Calculations on electrons in the conduction band of Sm₂O₂Se (space group P-3m1) with r2SCAN+SOC yield a Seebeck coefficient (1e+18 cm⁻³ doping, 900 K) of -637 μV K⁻¹, a Seebeck coefficient (1e+19 cm⁻³ doping, 900 K) of -439 μV K⁻¹, a Seebeck coefficient (1e+20 cm⁻³ doping, 900 K) of -247 μV K⁻¹ and a Seebeck coefficient (1e+21 cm⁻³ doping, 900 K) of -94 μV K⁻¹. Calculations on holes in LaCuSe2 (space group P21/c) with r2SCAN+SOC yield a Seebeck coefficient (1e+18 cm⁻³ doping, 900 K) of 614 μV K⁻¹, a Seebeck coefficient (1e+19 cm⁻³ doping, 900 K) of 422 μV K⁻¹, a Seebeck coefficient (1e+20 cm⁻³ doping, 900 K) of 240 μV K⁻¹ and a Seebeck coefficient (1e+21 cm⁻³ doping, 900 K) of 112 μV K⁻¹. With r2SCAN+SOC, we obtain for electrons in the conduction band of Ba₂MgGa₂P₄ (space group C2/m) (remark: The undoped crystal's own electrons and holes change the coefficient by 10 μV/K or more up to 10¹⁸ per cm³ at 600 K and up to 10¹⁹ at 900 K, and the second set's often at heavier doping and lower temperature too. Those values hang on the gap, and on giving electrons and holes the same relaxation time. r2SCAN usually makes a gap too narrow. HSE06 gives these bands a gap of 0.91 eV) a Seebeck coefficient (1e+18 cm⁻³ doping, 900 K) of -89 μV K⁻¹, a Seebeck coefficient (1e+19 cm⁻³ doping, 900 K) of -226 μV K⁻¹, a Seebeck coefficient (1e+20 cm⁻³ doping, 900 K) of -260 μV K⁻¹ and a Seebeck coefficient (1e+21 cm⁻³ doping, 900 K) of -69 μV K⁻¹. Calculations on holes in ZnSb2F12 (space group P-1) with r2SCAN+SOC (remark: The holes are so heavy that they may hop rather than move in bands, which the calculation assumes) yield a Seebeck coefficient (1e+18 cm⁻³ doping, 900 K) of 915 μV K⁻¹, a Seebeck coefficient (1e+19 cm⁻³ doping, 900 K) of 716 μV K⁻¹, a Seebeck coefficient (1e+20 cm⁻³ doping, 900 K) of 518 μV K⁻¹ and a Seebeck coefficient (1e+21 cm⁻³ doping, 900 K) of 320 μV K⁻¹. Calculations on electrons in the conduction band of P (space group P-3m1) with HSE06+SOC yield a Seebeck coefficient (1e+18 cm⁻³ doping, 900 K) of -368 μV K⁻¹, a Seebeck coefficient (1e+19 cm⁻³ doping, 900 K) of -472 μV K⁻¹, a Seebeck coefficient (1e+20 cm⁻³ doping, 900 K) of -292 μV K⁻¹ and a Seebeck coefficient (1e+21 cm⁻³ doping, 900 K) of -134 μV K⁻¹. With r2SCAN+SOC, we obtain for hole-type charge carriers in Sr₃SeS₂ (space group Immm) a Seebeck coefficient (1e+18 cm⁻³ doping, 900 K) of 700 μV K⁻¹, a Seebeck coefficient (1e+19 cm⁻³ doping, 900 K) of 502 μV K⁻¹, a Seebeck coefficient (1e+20 cm⁻³ doping, 900 K) of 310 μV K⁻¹ and a Seebeck coefficient (1e+21 cm⁻³ doping, 900 K) of 150 μV K⁻¹. Calculations on holes in Ti(IO3)4 (space group P-1) with r2SCAN+SOC yield a Seebeck coefficient (1e+18 cm⁻³ doping, 900 K) of 792 μV K⁻¹, a Seebeck coefficient (1e+19 cm⁻³ doping, 900 K) of 594 μV K⁻¹, a Seebeck coefficient (1e+20 cm⁻³ doping, 900 K) of 396 μV K⁻¹ and a Seebeck coefficient (1e+21 cm⁻³ doping, 900 K) of 201 μV K⁻¹. With HSE06+SOC, we obtain for hole-type charge carriers in Bi₂O₂Se (space group C2/c) a Seebeck coefficient (1e+18 cm⁻³ doping, 900 K) of 790 μV K⁻¹, a Seebeck coefficient (1e+19 cm⁻³ doping, 900 K) of 600 μV K⁻¹, a Seebeck coefficient (1e+20 cm⁻³ doping, 900 K) of 402 μV K⁻¹ and a Seebeck coefficient (1e+21 cm⁻³ doping, 900 K) of 209 μV K⁻¹.